First-principles data

α-Ga$_{4}$GeO$_{8}$ [C2/m, No. 12], +2.25% shear strain between [010] and [001] by PET-OMat-S+D3(BJ) (machine-learned potential) -> strain energy per atom 1.485 meV per atom, shear stress 1.889 GPa
GeSi5 [I-4m2], -1% biaxial strain in the (110) plane by Tersoff (force field) -> strain energy per atom 1.854 meV per atom, average in-plane stress (tensile positive) -1.464 GPa
Zr$_{2}$GeSiO$_{8}$ [P$\bar{4}$m2, No. 115], +3% biaxial strain in the (100) plane, other dimensions held by PET-OMat-S (machine-learned potential) -> strain energy per atom 27.62 meV per atom, average in-plane stress (tensile positive) 5.604 GPa
Ga$_{2}$Al$_{2}$PAs$_{3}$ [P$\bar{4}$m2, No. 115], +0.5% biaxial strain in the (001) plane by GFN1-xTB (tight binding) -> strain energy per atom 0.313 meV per atom, average in-plane stress (tensile positive) 0.434 GPa